Crystal; Symmetry; Theory; Result
Y2ScSb2; P4/mbm; r²SCAN+rVV10; "electrons per atom (filled shells, Sb 5p) 3.8; band centre from the Fermi level (filled shells, Sb 5p) -3.18 eV"
RbVO2(HPO4); Pbca; r2SCAN; "electrons per atom (filled shells, P 3p) 1.1; band centre from the valence band top (filled shells, P 3p) -4.85 eV; electrons per atom (filled shells, O 2p) 4.9; band centre from the valence band top (filled shells, O 2p) -2.36 eV"